| Compound | Space group | Method | Remark | Result |
|---|---|---|---|---|
| trigonal BaCoAsO6 | #149 | DFT-PBEsol | - | C44 37.89 GPa; largest local magnetic moment (spin contribution) 1.189 Bohr magnetons; ν (Hill average) 0.317; longitudinal wave speed cL in a polycrystal 5.781 km/s; speed of sound (shear waves, polycrystal) 2.994 km/s; θD from the mean sound velocity 421.5 K |
| tetragonal In2Ga2AlP5 | #119 | PET-OMAD-S (machine-learned potential) | - | C44 46.05 GPa; ν (Hill average) 0.290; Vickers hardness (empirical model) 5.411 GPa; longitudinal wave speed cL in a polycrystal 5.417 km/s; speed of sound (shear waves, polycrystal) 2.948 km/s; θD from the mean sound velocity 348.4 K |
| trigonal SrInSiH | #156 | MACE-MPA-0 (machine-learned potential) | - | C44 35.75 GPa; ν (Hill average) 0.258; longitudinal wave speed cL in a polycrystal 4.500 km/s; speed of sound (shear waves, polycrystal) 2.571 km/s; θD from the mean sound velocity 308.3 K |
| tetragonal PtAg8 | #139 | MACE-MPA-0 (machine-learned potential) | - | C44 44.86 GPa; ν (Hill average) 0.352; longitudinal wave speed cL in a polycrystal 3.503 km/s; speed of sound (shear waves, polycrystal) 1.673 km/s; θD from the mean sound velocity 215.2 K |
| tetragonal TiGeTe | #129 | hybrid DFT (HSE06) | - | C44 73.75 GPa; ν (Hill average) 0.208; longitudinal wave speed cL in a polycrystal 5.259 km/s; speed of sound (shear waves, polycrystal) 3.192 km/s; θD from the mean sound velocity 393.3 K |
| hexagonal LaCuO2 | #194 | SevenNet-0 (machine-learned potential) | - | C44 10.92 GPa; ν (Hill average) 0.387 |
| In2Ga5Sb7 | I-4m2 | DFT-PBEsol | - | C44 33.06 GPa; ν (Hill average) 0.270; Vickers hardness (empirical model) 3.959 GPa; longitudinal wave speed cL in a polycrystal 3.850 km/s; speed of sound (shear waves, polycrystal) 2.162 km/s; θD from the mean sound velocity 229.9 K |
| tetragonal NaHgSbSe4 | #82 | DFT-PBEsol | - | C44 2.32 GPa |
| trigonal YGaN2 | #156 | PET-OMat-S (machine-learned potential) | - | C44 29.96 GPa; ν (Hill average) 0.371; longitudinal wave speed cL in a polycrystal 5.680 km/s; speed of sound (shear waves, polycrystal) 2.573 km/s; θD from the mean sound velocity 349.0 K |
| rhombohedral ZnZrO3 | #148 | PET-OMat-S (machine-learned potential) | - | C44 20.90 GPa; ν (Hill average) 0.404; longitudinal wave speed cL in a polycrystal 5.772 km/s; speed of sound (shear waves, polycrystal) 2.319 km/s; θD from the mean sound velocity 341.3 K |
| tetragonal Na2InGaTe4 | #121 | PET-OMat-S (machine-learned potential) | - | C44 2.78 GPa; ν (Hill average) 0.384; longitudinal wave speed cL in a polycrystal 2.746 km/s; speed of sound (shear waves, polycrystal) 1.192 km/s; θD from the mean sound velocity 119.8 K |
| tetragonal TaMoSi2P2 | #99 | PET-OMAD-S (machine-learned potential) | - | C44 95.99 GPa; ν (Hill average) 0.263; longitudinal wave speed cL in a polycrystal 6.526 km/s; speed of sound (shear waves, polycrystal) 3.702 km/s; θD from the mean sound velocity 504.4 K |
| tetragonal MgZn4Se5 | #82 | SevenNet-l3i5 (machine-learned potential) | - | C44 26.65 GPa; ν (Hill average) 0.346; longitudinal wave speed cL in a polycrystal 4.109 km/s; speed of sound (shear waves, polycrystal) 1.994 km/s; θD from the mean sound velocity 230.3 K |
| trigonal CoAg3C6As6 | #162 | DFT (LDA) | doubtful: it relaxed to a cell whose proportions differ from the given one's by over 8% | C44 -10.84 GPa |
| rhombohedral AlZn3GaSe6 | #160 | rVV10 | - | C44 14.67 GPa; ν (Hill average) 0.331 |
| hexagonal Zr4ZnSiC2 | #187 | SevenNet-0 (machine-learned potential) | - | C44 54.81 GPa; ν (Hill average) 0.334; longitudinal wave speed cL in a polycrystal 5.702 km/s; speed of sound (shear waves, polycrystal) 2.846 km/s; θD from the mean sound velocity 370.8 K |
| hexagonal CaAg5 | #191 | PET-OMAD-S (machine-learned potential) | - | C44 27.87 GPa; ν (Hill average) 0.325; longitudinal wave speed cL in a polycrystal 3.880 km/s; speed of sound (shear waves, polycrystal) 1.974 km/s; θD from the mean sound velocity 242.4 K |
| hexagonal TaNiGa | #187 | MACE-MPA-0 (machine-learned potential) | - | C44 84.45 GPa; ν (Hill average) 0.323; longitudinal wave speed cL in a polycrystal 5.012 km/s; speed of sound (shear waves, polycrystal) 2.565 km/s; θD from the mean sound velocity 352.4 K |
| tetragonal Si3Ge2Sn | #119 | PET-MAD-S 1.6 (machine-learned potential) | - | C44 49.82 GPa; ν (Hill average) 0.259; Vickers hardness (empirical model) 6.152 GPa; longitudinal wave speed cL in a polycrystal 5.487 km/s; speed of sound (shear waves, polycrystal) 3.130 km/s; θD from the mean sound velocity 363.2 K |
| trigonal SnGeSiO6 | #149 | rigid-ion Morse (force field) | - | C44 137.3 GPa; ν (Hill average) 0.268; longitudinal wave speed cL in a polycrystal 8.517 km/s; speed of sound (shear waves, polycrystal) 4.797 km/s; θD from the mean sound velocity 739.9 K |
| hexagonal PtNi2Cu3 | #187 | EAM (force field) | - | C44 39.16 GPa; ν (Hill average) 0.338; longitudinal wave speed cL in a polycrystal 4.215 km/s; speed of sound (shear waves, polycrystal) 2.084 km/s; θD from the mean sound velocity 304.9 K |
| TaNi | P4/nmm | PET-OMat-S (machine-learned potential) | - | C44 96.91 GPa; ν (Hill average) 0.347; longitudinal wave speed cL in a polycrystal 4.652 km/s; speed of sound (shear waves, polycrystal) 2.252 km/s; θD from the mean sound velocity 308.7 K |
| rhombohedral K3LuBr6 | #146 | SevenNet-l3i5 (machine-learned potential) | - | C44 5.87 GPa; ν (Hill average) 0.348; longitudinal wave speed cL in a polycrystal 2.428 km/s; speed of sound (shear waves, polycrystal) 1.171 km/s; θD from the mean sound velocity 115.6 K |
| tetragonal Y5AsSb4 | #139 | MACE-MPA-0 (machine-learned potential) | - | C44 26.37 GPa; ν (Hill average) 0.243; longitudinal wave speed cL in a polycrystal 4.385 km/s; speed of sound (shear waves, polycrystal) 2.554 km/s; θD from the mean sound velocity 274.4 K |